DFT results

Q: What does r²SCAN give for rhombohedral Sc4Ir3 (space group No. 166)?
A: The theoretical density is 9.65 g/cc, the energy above the convex hull of competing phases is 12 meV atom⁻¹, the crystal binding energy relative to isolated atoms is 6.35 eV per atom and the density of states at the Fermi level is 0.61 per eV per atom.

Task: estimate the r²SCAN result for gahnite (zinc aluminate).
Answer: computed E_g^dir 4.77 eV

Task: estimate the r²SCAN result for monoclinic CASN (space group No. 9).
Answer: shear modulus μ 101 GPa and Young modulus 256 GPa

Experiment gives CuCrO2 (R-3m) a Curie-Weiss temperature of -199 K.
Task: estimate the HSE06 fit to orders result for CuCrO2 (space group P63/mmc) (transition: Néel).
Answer: θ_CW (HSE06, fit to magnetic configurations) -100 K

Task: estimate the r²SCAN result for stannite copper zinc germanium sulfide.
Answer: V/N 18.5 Å3/atom

Q: What does the RPA on formation and cohesion (on r²SCAN's orbitals) give for ScPd7 (space group Fm-3m)?
A: The RPA atomization energy per atom is 4.12 eV per atom and the RPA-calculated E_form is -0.504 eV per atom.

Q: What does r²SCAN give for the (0001) surface of trigonal Hf2CoCuSn2 (space group No. 156) (treated as non-magnetic)?
A: The surface energy is 1.73 J/m².

Q: What does HSE give for BeAl2SiN4 (space group Pmn21)?
A: The computed band gap is 6.40 eV.

Task: estimate the r²SCAN result for the (010) surface of GdNiO3 (space group Pnma).
Answer: surface energy 1.83 J/m²

Task: estimate the r²SCAN result for the (10-11) surface of rhombohedral Ti3Nb3Sn2 (space group No. 155).
Answer: surface energy 1.74 J/m²

Q: What does a photovoltaic cell's simulation (drift-diffusion, with HSE06's gap and AMSET on r²SCAN+U's bands) give for orthorhombic Ti3SnO8 (space group No. 65) (light: sun, lifetime: 1, gap: HSE06, bands: semilocal)?
A: The photovoltaic efficiency η in sunlight is 0.313 %, the open-circuit voltage under solar illumination is 2.32 V, the J_sc/P_in under sunlight is 2 mA/W and the solar cell fill factor in sunlight is 74 %.

Task: estimate the derived from diffusion Monte Carlo on cohesion (with LDA's fixed nodes) and from the RPA on formation and cohesion (on r²SCAN's orbitals) result for SbAsSe3 (space group P21/c).
Answer: amount by which the random phase approximation underestimates the cohesive energy 0.14 eV per atom

Q: What does r²SCAN give for monoclinic Ni3ZnB2 (space group No. 12)?
A: The compression modulus is 216 GPa.

Q: What does r²SCAN+rVV10 give for monoclinic In3AsTe3 (space group No. 8)?
A: The compression modulus is 33 GPa.

Q: What does r²SCAN give for the (311) surface of cubic TiS2 (space group Fd-3m)?
A: The surface energy is 0.59 J/m².

Task: estimate the r²SCAN result for CsBa2Al2F11 (space group I4/mmm).
Answer: enthalpy of formation -3.97 eV per atom

Task: estimate the r²SCAN+rVV10 result for orthorhombic La2Te5 (space group No. 63).
Answer: V/N 32.2 Å3/atom

Q: What does r²SCAN give for Ag2BeGeS4 (space group I-4)?
A: The shear modulus μ is 22 GPa and the Young modulus is 60 GPa.

Q: What does r²SCAN give for ZrFe3Ge2 (space group P63/mmc)?
A: The magnetic moment is 0.00 Bohr magnetons per atom.

Task: estimate the derived from DFT (r²SCAN) result for tetragonal LiCuO (space group No. 139).
Answer: energy gap E_g of the r²SCAN calculation used as input to G₀W₀ 1.49 eV

Task: estimate the r²SCAN+rVV10 result for triclinic NaB3S5 (space group No. 1).
Answer: magnetic moment 0.00 Bohr magnetons per atom

Task: estimate the r²SCAN+rVV10 result for orthorhombic BaRh2Ge4S6 (space group No. 61).
Answer: shear modulus μ 52 GPa and Young modulus 129 GPa

Task: estimate the r²SCAN result for tau-Hf2Co21B6.
Answer: largest atomic magnetic moment 2.13 μ_B, volume magnetization μ_0M 1.10 T, absolute DOS spin polarization at E_F 61 % and min(E_non-FM) − E_FM 20 meV per magnetic atom

Task: estimate the r²SCAN result for rhombohedral ScSbTe3 (space group No. 160).
Answer: compression modulus 25 GPa